DFT results

| compound | space group | case | theory | result |
|---|---|---|---|---|
| tetragonal TaCo intermetallic | P4/nmm, #129 | - | SCAN+rVV10 | volume 14 Å^3/atom |
| monoclinic Al2Ba3GeSi | C2/m, #12 | - | r2SCAN | volume 32 Å^3/atom |
| rhombohedral francium mercury phosphide (Fr4HgP2) | R-3m, #166 | - | PBEsol | formation energy from the elements -0.3 eV atom⁻¹ |
| hexagonal CeLi2Zn3 intermetallic | P6/mmm, #191 | - | LDA | DOS near EF (about ±0.2 eV) 2.025 states/eV per atom; spin polarization near the Fermi level 62.45 %; maximum atom-resolved spin moment 0.685 μ_B |
| monoclinic SSe3Sr6Te2 | C2/m, #12 | - | HSE06 | average distance from the Sr site to its 6 nearest neighbors 3.194 Å |
| tetragonal Hf5Ag3 intermetallic | P4/mmm, #123 | - | LDA | DOS near EF (about ±0.2 eV) 0.651 states/eV per atom |
| tetragonal FeIr2PdTi2Tl2 | P-4m2, #115 | in the Ti2FeIr2PdAl2 lattice | LDA | theoretical band gap Eg 0.0 eV |
| monoclinic CaO5Si2 | - | - | PBEsol | theoretical direct gap Eg,dir 5.098 eV |